Calculated properties

CuGaW2O6 (space group R3), (0001) biaxial strain, ε_∥ = +1.6%, ε_⊥ = 0 by HISS => DOS near E_F (about ±0.2 eV) 0.380 states/eV per atom, elastic strain energy 7.372 meV/atom, mean biaxial stress (tension positive) 6.745 GPa
PtRhCu2 (space group Fm-3m) by WC => DOS near E_F (about ±0.2 eV) 1.671 states/eV per atom, ⟨v_F⟩ 2.216 10⁵ m/s, spin polarization near the Fermi level -15.59 %, highest spin moment of any atom 0.341 μB
TiV2Ru (space group F-43m), at p = 9 GPa by PBEsol => DOS near E_F (about ±0.2 eV) 1.062 states/eV per atom, ⟨v_F⟩ 4.050 10⁵ m/s
TaCo2P2 (space group P-3m1) by LDA => DOS near E_F (about ±0.2 eV) 0.539 states/eV per atom
Sc4InC2S (space group P-6m2) by r2SCAN => DOS near E_F (about ±0.2 eV) 0.233 states/eV per atom
LiNi7 (space group Fm-3m) by HSE06 => DOS near E_F (about ±0.2 eV) 0.185 states/eV per atom, spin polarization near the Fermi level 10.59 %, highest spin moment of any atom 1.124 μB
AgCuAl4 (space group R-3m) by rMS-RPBEl => DOS near E_F (about ±0.2 eV) 0.279 states/eV per atom
Co4PtAl5 (space group P4/mmm), shear strain of +1.12% between the [110] and [001] directions by WC => DOS near E_F (about ±0.2 eV) 0.349 states/eV per atom
TiMoC (space group Cm) by LAK => DOS near E_F (about ±0.2 eV) 0.418 states/eV per atom
hcp Ir (space group P63/mmc), (11-20) plane strained biaxially by +1.2% by LDA => DOS near E_F (about ±0.2 eV) 1.194 states/eV per atom, ⟨v_F⟩ 5.297 10⁵ m/s
LaLuSbTe (space group R3m) by r2SCAN+SOC => DOS near E_F (about ±0.2 eV) 0.409 states/eV per atom, ⟨v_F⟩ 6.326 10⁵ m/s
WNi2 (space group Cmcm) by HISS => DOS near E_F (about ±0.2 eV) 0.249 states/eV per atom